Calculated properties

Cu (space group Fm-3m), Si_Cu + N_i defect complex, 108-site supercell / PBEsol on rescaled r2SCAN geometries (remark: not checked against measurements; only an order of magnitude, with no vibrational entropy) / log10 of the equilibrium pairing constant (the pairs' concentration over the product of the lone atoms', all per host atom, in dilute solution at 100 °C) 6.1 / log10 of the equilibrium pairing constant (the pairs' concentration over the product of the lone atoms', all per host atom, in dilute solution at 400 °C) 3.7
Al (space group Fm-3m), Mn_Al–Mn_Al defect pair, 108-site supercell / DFT (r2SCAN) (remark: not checked against measurements; may not be converged with the k-mesh; only an order of magnitude, with no vibrational entropy) / log10 of the equilibrium pairing constant (the pairs' concentration over the product of the lone atoms', all per host atom, in dilute solution at 100 °C) 1.8 / log10 of the equilibrium pairing constant (the pairs' concentration over the product of the lone atoms', all per host atom, in dilute solution at 400 °C) 1.5
Mo (space group Im-3m), interstitial C-C pair, 108-site supercell / RPBE on rescaled r2SCAN geometries (remark: not checked against measurements; the interaction reaches far, so further shells and periodic images may matter; only an order of magnitude, with no vibrational entropy) / log10 of the equilibrium pairing constant (the pairs' concentration over the product of the lone atoms', all per host atom, in dilute solution at 100 °C) 4.7 / log10 of the equilibrium pairing constant (the pairs' concentration over the product of the lone atoms', all per host atom, in dilute solution at 400 °C) 2.8